Simulation summary

SiCl$_{2}$N(CH$_{3}$)$_{2}$(ads) → N(CH$_{3}$)$_{2}$(ads) + SiCl$_{2}$(ads) on NiSi$_{2}$(111) with Si termination / harmonic transition-state theory on RPBE//rev-vdW-DF2 / log₁₀ of the forward rate constant k$_{f}$ (s⁻¹) at 200 °C 3.3 / log₁₀ of the forward rate constant k$_{f}$ (s⁻¹) at 300 °C 4.7 / log₁₀ of the forward rate constant k$_{f}$ (s⁻¹) at 400 °C 5.7 / log10 k$_{b}$ (s⁻¹ per site, unit coverages) at 300 °C 5.4
reaction of adsorbed AlCl with adsorbed H to form adsorbed Al and adsorbed HCl on Ru(0001) / harmonic transition-state theory on rev-vdW-DF2 (remark: this method missed its lab check on barriers; no saddle was found on the path) / log10 of the forward rate constant in s⁻¹ at 200 °C, per site at unit coverages -9.3 / log10 of the forward rate constant in s⁻¹ at 300 °C, per site at unit coverages -5.1 / log10 of the forward rate constant in s⁻¹ at 400 °C, per site at unit coverages -2.1 / log10 k$_{b}$ (s⁻¹ per site, unit coverages) at 300 °C 12.7
the reaction NH3* + Cl* → NH2* + HCl* on Ni/Si-terminated NiSi(111) / harmonic transition-state theory on RPBE//rev-vdW-DF2 / log10 of the forward rate constant in s⁻¹ at 200 °C, per site at unit coverages 1.7 / log10 of the forward rate constant in s⁻¹ at 300 °C, per site at unit coverages 4.0 / log10 of the forward rate constant in s⁻¹ at 400 °C, per site at unit coverages 5.5 / log10 k$_{b}$ (s⁻¹ per site, unit coverages) at 300 °C 12.7
isomerization of adsorbed cyclo[BBB] to adsorbed open-chain BBB on the (211) surface of rhodium / harmonic transition-state theory on rev-vdW-DF2 (remark: this method missed its lab check on barriers; the saddle has no imaginary mode on a rigid slab; the barrier may be too low, as DFT didn't follow the whole path) / log₁₀ of the forward rate constant k$_{f}$ (s⁻¹) at 200 °C 12.5 / log₁₀ of the forward rate constant k$_{f}$ (s⁻¹) at 300 °C 12.6 / log₁₀ of the forward rate constant k$_{f}$ (s⁻¹) at 400 °C 12.7